Calculated properties

According to HSE06, Al₄RhIr₂Ti(112̄0) surface [R3̄m] (6.4 Å film) (remark: not the ground state) has a magnetic moment of 0.14 Bohr magnetons per atom. According to HSE06, a (010) slab of Ga₂IrO₆ (about 10 Å thick (on the ordered crystal's own axes), with S for the outermost O) has a magnetic moment of 0.11 Bohr magnetons per atom. At the r²SCAN level, EuCsS₂ [R3̄m] shows a magnetic moment of 1.50 Bohr magnetons per atom. According to r²SCAN, PdCo₃Ti₄(112̄0) surface [R3̄m] (8.5 Å film) (remark: doubtful) has a magnetic moment of 0.11 Bohr magnetons per atom. According to r²SCAN, Cu₃AgNi(112̄0) surface [R3m] (3.9 Å film) has a magnetic moment of 0.15 Bohr magnetons per atom. At the GGA-PBEsol level, HfMn5O6 [P-6] (remark: not the ground state) shows a magnetic moment of 1.63 Bohr magnetons per atom. At the optB86b-vdW level, a 2D form of FeTaTe₂ [P3m1] (1 layer) shows a magnetic moment of 0.21 Bohr magnetons per atom. At the WC level, a (110) film of Mn2Fe3Co2 (about 11 Å thick (on the ordered crystal's own axes), with Pd for the outermost Co) shows a magnetic moment of 1.77 Bohr magnetons per atom. At the GGA-PBEsol level, Mn2Fe10CoNi [Amm2] (remark: doubtful) shows a magnetic moment of 1.35 Bohr magnetons per atom. According to MS-PBEl, a sheet of MnNiS4 [C2/m] (1 layer) has a magnetic moment of 0.50 Bohr magnetons per atom. According to GGA-PBEsol, Ga₅Co₆Hf(010) surface [Cmmm] (12.2 Å film) (remark: doubtful) has a magnetic moment of 0.00 Bohr magnetons per atom. According to HISS, CrAsTe [P2₁3] has a magnetic moment of 1.00 Bohr magnetons per atom.